Simulation summary

r²SCAN gives a nearest-neighbor C_O–Sr_Hf pair in monoclinic HfO2 (P21/c) (remark: C_O–Sr_Hf(+4) may not be converged) a (4+/2+) thermodynamic transition level above the valence band edge of 1.56 eV.

HSE06 predicts that the point defect V_Mg in MgAl2TiO6 (R3) has a (−/2−) thermodynamic transition level above the valence band edge of 1.52 eV and a (−/2−) thermodynamic transition level below the conduction band edge of 3.72 eV.

HSE06 gives Si vacancy in BaSi7N10 (Pc) (site 2a at 0.42 0.03 0.34) (remark: further charges may be stable) a (3+/2+) thermodynamic transition level above the valence band edge of 0.54 eV, a (3+/2+) thermodynamic transition level below the conduction band edge of 4.74 eV, a (2+/+) thermodynamic transition level above the valence band edge of 1.88 eV, a (2+/+) thermodynamic transition level below the conduction band edge of 3.39 eV, a (+/2−) thermodynamic transition level above the valence band edge of 2.11 eV and a (+/2−) thermodynamic transition level below the conduction band edge of 3.16 eV.

r2SCAN+rVV10 with HSE06 band edges gives interstitial Sb in Ca2Sb2S5 (P21/c) (remark: further charges may be stable) a (0/−) thermodynamic transition level above the valence band edge of 1.69 eV and a (0/−) thermodynamic transition level below the conduction band edge of 0.45 eV.